DFT results

Q: What does MS-B86bl give for Au$_5$Sn (space group R32, rhombohedral)?
A: The D(E) averaged from about 0.4 eV below to about 0.4 eV above E$_F$ is 0.283 states/eV per atom.

Task: estimate the HISS result for the (11-20) BeHfSi surface (space group P6$_3$/mmc, hexagonal) (t$_{film}$ = 5.5 Å).
Answer: WF 4.33 eV

Task: estimate the DFT-PBEsol result for Ga substituting for Pt (next to 4 Au and 8 Pt) in Pt6AuIn (space group P4/mmm) (1 in 24).
Answer: energy of substitution -1.02 eV

Q: What does vdW-DF2 give for a Ga-on-Ge substitution ($\mathrm{Ga_{Ge}}$) in LaCu$_3$Ge$_2$ (space group P6$_3$/mmc, hexagonal) (on 1 of 12 sublattice sites)?
A: The D(E) averaged from about 0.4 eV below to about 0.4 eV above E$_F$ is 0.414 states/eV per atom.

Task: estimate the r²SCAN+SOC result for a neutral Si vacancy (next to 2 Mo, 5 Si and 3 Ta) in TaMo2Si6 (space group C222) (36-atom cell).
Answer: D(E) averaged from about 0.4 eV below to about 0.4 eV above E$_F$ 0.338 states/eV per atom

Task: estimate the SevenNet-0 (machine-learned potential) result for Zr$_2$MoB$_6$ (space group P6/mmm, hexagonal).
Answer: mean atomic volume 9.8 A^3/atom

Q: What does DFT-PBEsol give for the (010) SiSn surface (space group Pnnm, orthorhombic) (12.7 Å thick hydrogen-passivated film)?
A: The electron affinity χ is 3.61 eV.

Q: What does hybrid DFT (HSE06) give for a neutral vacant Cu site ($\mathrm{Vac_{Cu}}$) in KCu$_4$S$_3$ (space group P4/mmm, tetragonal) (supercell size: 32 atoms, reference: pure elements) (remark: doubtful: it includes the strain energy of another functional's geometry)?
A: The energy of formation is 0.98 eV.